SevenNet-l3i5 (machine-learned potential) predicts that Ni9Sn2Sb (I4/mmm) (+1.5% uniaxial deformation along [100]) has a ΔE vs. the undeformed cell of 0.941 meV per atom and a tension-positive uniaxial stress of 1.575 GPa.